Compound & Case & Functional & Remark & Result \\
\hline
isolated Ru⁰–Rh⁰ atom pair & zero of energy at infinitely separated atoms, lowest electronic state obtained & scalar-relativistic LDA & not checked against measurements & E_int at R = 1.3 Å 35.38 eV; E_int at R = 1.4 Å 18.53 eV; E_int at R = 1.5 Å 8.471 eV; E_int at R = 1.6 Å 2.448 eV; E_int at R = 1.8 Å -3.227 eV; E_int at R = 2 Å -4.833 eV \\
isolated Br⁰–Rb⁰ atom pair & zero of energy at infinitely separated atoms, lowest electronic state obtained & scalar-relativistic LDA & not checked against measurements & E_int at R = 2.2 Å -1.671 eV; E_int at R = 2.4 Å -3.302 eV \\
isolated N⁰–As⁰ atom pair & zero of energy at infinitely separated atoms, lowest electronic state obtained & scalar-relativistic PBE0 & not checked against measurements & E_int at R = 1.5 Å -4.283 eV \\
isolated Rb⁰–Ag⁰ atom pair & zero of energy at infinitely separated atoms, lowest electronic state obtained & scalar-relativistic ωB97M-V & not checked against measurements & E_int at R = 0.3 Å 10406.2 eV; E_int at R = 0.35 Å 7067.3 eV; E_int at R = 0.4 Å 5015.5 eV; E_int at R = 0.45 Å 3527.7 eV; E_int at R = 0.5 Å 2544.3 eV; E_int at R = 0.6 Å 1437.9 eV \\
isolated Si⁰–Ar⁰ atom pair & zero of energy at infinitely separated atoms, lowest electronic state obtained & scalar-relativistic r2SCAN & not checked against measurements & E_int at R = 1 Å 79.68 eV; E_int at R = 1.1 Å 53.17 eV; E_int at R = 1.2 Å 34.99 eV; E_int at R = 1.3 Å 22.94 eV; E_int at R = 1.4 Å 15.07 eV; E_int at R = 1.5 Å 9.942 eV \\
isolated Fe⁰–W⁰ atom pair & zero of energy at infinitely separated atoms, lowest electronic state obtained & scalar-relativistic PBE0 & not checked against measurements; lacks spin-orbit coupling, which matters here & E_int at R = 1.6 Å 2.962 eV; E_int at R = 1.8 Å 0.091 eV; E_int at R = 2 Å -0.934 eV \\
an isolated pair of neutral Be and Na atoms & lowest electronic state found, relative to the separate atoms & scalar-relativistic r2SCAN & not checked against measurements & E_int at R = 0.05 Å 9150.1 eV; E_int at R = 0.07 Å 5873.7 eV; E_int at R = 0.1 Å 3532.8 eV; E_int at R = 0.125 Å 2494.3 eV; E_int at R = 0.15 Å 1836.6 eV; E_int at R = 0.2 Å 1088.5 eV \\
isolated Ti⁰–W⁰ atom pair & zero of energy at infinitely separated atoms, lowest electronic state obtained & scalar-relativistic CCSD(T) & not checked against measurements & E_int at R = 0.9 Å 211.9 eV \\